Calculated properties

Task: estimate the LAK on r²SCAN geometries result for an O atom (bonded to 2 In and 1 Ga; 3.58 Å from the defect) at an O vacancy (charge 0; the missing O was bonded to 1 In and 2 Ga; nearest metals In at 1.6 Å, Ga at 1.7 Å, Ga at 2.1 Å, Ga at 3.5 Å and Ga at 3.7 Å) in amorphous In-Ga-Zn oxide (In:Ga:Zn = 1:2:1) (remark: such values missed their lab check; a learned potential made the glass).
Answer: ¹⁷O quadrupolar coupling constant C_Q 4.76 MHz

Task: estimate the ωB97M-V//ωB97X-D3(BJ) result for the gas-phase dissociation Al(MeCp)Me2⁺ → Al(MeCp)Me⁺ + CH3 (remark: not checked against measurements).
Answer: dissociation energy at 0 K 0.57 eV

Task: estimate the rev-vdW-DF2 result for SiH3N(C(CH3)(NCH(CH3)2))(CH(CH3)2) adsorbed on Ni-terminated δ-Ni2Si(100) (axes b < a < c) (remark: this method missed its lab check).
Answer: surface binding energy of the adsorbate, E_b (negative if bound) -2.77 eV and formation energy relative to CH₄(g), NH₃(g), SiH₄(g) and H₂(g) 3.71 eV

Q: What does PBE0-D3(BJ)//ωB97X-D3(BJ) give for the gas-phase EI fragmentation SnCl₂Br₂ + e⁻ → [SnCl₂Br]⁺ + Br + 2e⁻ (remark: not checked against measurements)?
A: The thermodynamic threshold (T = 0 K) is 11.49 eV.

Q: What does r²SCAN+rVV10 give for the reaction SiH2I2 → SiH2I* + I* at a full inhibitor layer of (dimethylamino)trimethylsilane (bound by SiMe3(NMe2) → SiC5H14N* + ½ H2; 2.0 per nm²) on clean W(110) (simulation cell cross-section 1.48 nm²) (remark: not checked against measurements; other bonds change too; the inhibitors move aside, over an unknown barrier)?
A: The energy change of reaction from isolated reactants to adsorbed products is -4.00 eV.

Task: estimate the rev-vdW-DF2 result for CO_ad → C_ad + O_ad on the (211) surface of Rh (remark: this method missed its lab check).
Answer: transition-state energy relative to the adsorbed reactant 1.70 eV and TS energy vs. gas-phase reactant -0.47 eV

Q: What does harmonic transition-state theory on RPBE//rev-vdW-DF2 give for the reaction Mo(NH3)(Cp)* → Mo(Cp)* + NH3* on Mo/N-terminated β-Mo2N(001)?
A: The log₁₀ of the forward rate constant k_f (s⁻¹) at 200 °C is 11.8, the log₁₀ of the forward rate constant k_f (s⁻¹) at 300 °C is 12.1 and the log₁₀ of the forward rate constant k_f (s⁻¹) at 400 °C is 12.3.

Q: What does HSE06 on r²SCAN+rVV10 geometries give for Ruddlesden-Popper Sr₂TiO₄ with 1 La_Sr + 1 Na_Sr in a supercell of 4 formula units (lowest-energy configuration in the search, zero-stress geometry, symmetry Cm) (remark: not checked against measurements)?
A: The calculated band gap is 3.58 eV.

Q: What does one-shot HSE06 on r²SCAN+rVV10 orbitals and geometries give for a slab model of the monoclinic Hf₀.₅Zr₀.₅O₂ (1̄11) surface (P21/c, free-standing, 5 cation layers) (layered Hf/Zr ordering, 1 adsorbed HCl per face, 44 Å² surface cell) (remark: this method missed its lab check; sensitive to the arrangement of H; the k-mesh can miss a band edge)?
A: The IE from the bulk valence band edge (two-face mean) is 8.10 eV.

Task: estimate the ωB97M-V/SMD//B3LYP-D4 result for the reaction Si(CH₃)₄ + HF → CH₄ + SiF(CH₃)₃ in aqueous solution (purely implicit solvation in pure water, undissociated molecules at 1 M) (remark: checked against only a few measurements; the continuum hydrates HF too weakly).
Answer: ΔG_rxn at 25 °C -144.8 kJ/mol and electronic reaction energy -142.5 kJ/mol

Q: What does ωB97M-V//ωB97X-D3(BJ) give for F⁺ fragment ion production via e⁻ + SOF₃ → SOF₂ + F⁺ + 2e⁻ in the gas phase (remark: not checked against measurements)?
A: The thermodynamic threshold (T = 0 K) is 18.36 eV.

Q: What does HSE06 on r²SCAN geometries give for a Ga atom (neighbours O at 1.84, 2.00, 2.00 and 2.05 Å; H at 1.64 Å; nearest metal In at 3.29 Å; 1.64 Å from the defect) at an O vacancy holding one H (charge -1; as H on metal; the missing O was bonded to 1 In and 2 Ga; nearest metals In at 1.5 Å, Ga at 1.7 Å, Ga at 2.7 Å, Ga at 3.5 Å and In at 3.7 Å) in a-InGaO (In:Ga = 1:1) (remark: such values missed their lab check; a learned potential made the glass; metals trap two of the electrons, and in HSE06 such forms are almost never as stable as charge +1)?
A: The ⁷¹Ga quadrupolar coupling constant C_Q is 13.6 MHz and the quadrupole asymmetry parameter η is 0.71.

Task: estimate the r²SCAN result for B on N's site in InAl7N8 (space group Cm) (an ordered alloy, on the 2a site with 4 Al neighbours at a mean 1.94 Å).
Answer: shortest B–N bond length, q = +4 1.49 angstrom, off-centre displacement of the B atom at charge +4 1.90 angstrom, shortest B–Al bond length, q = -1 2.02 angstrom, off-centre displacement of the B atom at charge -1 0.04 angstrom, shortest B–Al bond length, q = -2 1.98 angstrom and off-centre displacement of the B atom at charge -2 0.06 angstrom

Task: estimate the transition-state theory on optB88-vdW//r²SCAN+rVV10 result for the reaction [C5H9O2]* + Ru(EtCp)2 → EtCp* + [C5H9O2]Ru(EtCp)* (Ru(EtCp)2 = bis(ethylcyclopentadienyl)ruthenium) at a full inhibitor layer of pivalic acid (bound by tBuCOOH → C5H9O2* + ½ H2; 3.9 per nm²), less one molecule per cell, on clean TiN(100) (surface cell area 1.78 nm², p = 10 Pa) (remark: not checked against measurements; a lower path may exist; a structure isn't fully relaxed; from a constrained structure, not a true saddle; its electronic state is in doubt; with estimated vibrations).
Answer: Arrhenius activation energy at 250 °C, relative to the adsorbed state 7.32 eV and log10 of the forward rate constant from the adsorbed state (s⁻¹) at 250 °C -57.0

Q: What does TASK on r²SCAN geometries give for In₂O₃ (Ia-3) doped on In sites at an atomic ratio Ge/(Ge + In) = 6.25% (1.9×10²¹ cm⁻³) (neutral dopant in a periodic supercell, site coordinated by 6 O, undoped r2SCAN lattice parameters, site symmetry -3, without SOC) (remark: not checked against measurements; another form is close in energy, and other methods may prefer it)?
A: The number of free electrons donated by each dopant atom is 1.

Task: estimate the GGA-PBEsol result for Ta at the coincidence interface of Mo(110) with Ru(0001) (one solute atom per 1.05 nm², matched at 15:16 surface cells, rotated by 24.7°, Ru strained by 3% and 0.9%) (remark: not checked against measurements; an idealized interface, with no sites tried inside the Ru).
Answer: segregation energy at the most stable site, relative to a substitutional site in bulk Mo (negative = favorable segregation) -0.10 eV

Q: What does RPBE//r²SCAN+rVV10 give for the reaction O-H* + O-GaMe2* → (O)2GaMe* + CH4 (later ligand exchange; following O-H* + GaMe3 → O-GaMe2* + CH4; the grafted Ga is bonded to two O of the surface) on amorphous InGaZnO₄ with 6.9 OH groups per square nanometer (periodic surface cell, 1.16 nm²) (remark: not checked against measurements; one patch of a glass that a learned potential made; other bonds change too)?
A: The E_rxn to fully separated products is 0.25 eV, the E_rxn, adsorbed final state, no desorption is 0.44 eV and the desorption energy of the gaseous product is -0.19 eV.

Q: What does B2GP-PLYP-D3(BJ)//ωB97X-D3(BJ) give for the gas-phase DEA pathway of Si₂HCl₅ with SiCl₃⁻ as the ionic fragment and SiHCl₂ as the neutral fragment (parent molecule: pentachlorodisilane) (remark: not checked against measurements)?
A: The thermodynamic threshold (T = 0 K) is 0.42 eV.

Q: What does B2GP-PLYP-D3(BJ)//ωB97X-D3(BJ) give for gaseous CH2FCHF2 (name: 1,1,2-trifluoroethane) (remark: not checked against measurements; the ion is at best metastable)?
A: The adiabatic EA with the anion optimized to a complex of weakly interacting fragments is -0.38 eV and the vertical detachment energy of the anion (weakly bound fragments) is 4.17 eV.

Task: estimate the optB88-vdW//rev-vdW-DF2 result for CH₃CO on the (0001) surface of cobalt (remark: the same calculation in rev-vdW-DF2 missed its lab check).
Answer: energy of formation from CH₄(g), H₂O(g) and H₂(g) 1.70 eV

Task: estimate the r²SCAN+rVV10 result for EtSH adsorbed on bare monoclinic HfO2(-111) (coverage 0.76 per nm², reacted: split into C2H5S (on Hf) and H (on O), 1 S-H bond opened) (remark: not checked against measurements; other products may be lower).
Answer: reactive adsorption energy relative to the gas-phase molecule (negative = exothermic) -1.69 eV

Task: estimate the rev-vdW-DF2 result for C2 adsorbed on Ru(10-15) (remark: this method missed its lab check).
Answer: formation energy ΔE_f with respect to gaseous CH₄ and H₂ 1.92 eV

Task: estimate the DD-r²SCAN result for substitutional Hf on the In site in bixbyite In₂O₃ (ground-state configuration in each charge state) (remark: not checked against measurements).
Answer: relaxation volume ΔV_rel of the +1 charge state, Fermi energy at the valence band edge -0.8 Å3, relaxation volume in charge state +1 with the Fermi level at the conduction band minimum 4.9 Å3, min. slope of formation energy vs. (001) biaxial tensile strain across orientational variants of the defect, q = +1, E_F = VBM 4 meV/%, largest (most positive) strain derivative of the formation energy among defect orientations, (001) biaxial tension, charge state +1, Fermi level at the valence band maximum 15 meV/%, dE_f/dε for uniaxial stress ∥ [110] (ε > 0 in tension, q = +1, E_F = E_VBM, min. over orientations) -1 meV/% and strain coefficient of the formation energy (tension positive) for uniaxial loading along [110] with free lateral relaxation, most positive over orientations, charge +1, Fermi level at E_V 7 meV/%

Q: What does scalar-relativistic r²SCAN give for an isolated Be⁰–Zr⁰ atom pair (lowest-energy spin-unrestricted solution found)?
A: The spin-squared expectation value ⟨S²⟩ at 0.1 Å is 6.00, the spin-squared expectation value ⟨S²⟩ at 0.125 Å is 2.00, the spin-squared expectation value ⟨S²⟩ at 0.15 Å is 2.00, the spin-squared expectation value ⟨S²⟩ at 0.2 Å is 1.00, the spin-squared expectation value ⟨S²⟩ at 0.25 Å is 2.00 and the spin-squared expectation value ⟨S²⟩ at 0.3 Å is 2.00.